Computed values

r²SCAN run on ordered In1.5Al0.5O3 (space group No. 187) finished: formation enthalpy = -2.15 eV atom⁻¹
LDA run on Au6InSn (space group No. 187) finished: formation enthalpy = -0.09 eV atom⁻¹
LAK run on Ca2AuCuP2 (space group No. 187) (remark: doubtful: it includes the strain energy of another functional's geometry) finished: formation enthalpy = -0.89 eV atom⁻¹
r²SCAN run on LiBa2NbO6 (space group Fm-3m) (remark: doubtful: a missing or small moment may come from starting with too little spin, or none) finished: formation enthalpy = -2.51 eV atom⁻¹